First-principles data

YCu3As2 (#164) was studied in DFT (r2SCAN), where its atomic volume equals 16 Å³ per atom.